DFT results

DFT-LDA predicts that Mn substituting for vanadium (8-fold site) in As3CV5 (#193) (on 1 of 20 sublattice sites) (remark: doubtful: it includes the strain energy of another functional's geometry) has a substitutional energy of 1.05 eV.
r2SCAN meta-GGA predicts that Au substituting for Ag in AgKSe (#129) (on 1 of 8 sublattice sites) has a substitutional energy of 0.36 eV.
DFT (PBEsol) gives Ta substituting for Zr (site 1 of 2) in Zr2WTi2C5 (R3m) (1 in 8) a substitutional energy of -0.09 eV.
SOGGA predicts that Ag substituting for Pt (next to 6 Al, 2 Ni and 4 Pt) in Al2NiPt3 (#12) (on 1 of 18 sublattice sites) has a substitutional energy of 1.40 eV.
r2SCAN+SOC gives Li substituting for Zn in PdCuZnAl (P4mm) (1 in 8) a substitutional energy of -0.16 eV.
optB86b-vdW predicts that Cd substituting for Tl in Br6Tl2Zr (#148) (on 1 of 8 sublattice sites) (remark: doubtful: it includes the strain energy of another functional's geometry) has a substitutional energy of 1.51 eV.
r2SCAN meta-GGA predicts that Te substituting for S in LiS2Yb (#166) (on 1 of 14 sublattice sites) (remark: doubtful) has a substitutional energy of 1.21 eV.
DFT (PBEsol) predicts that As substituting for Sb in Zr6PtSb2 (P31m) (1 in 12) has a substitutional energy of -0.52 eV.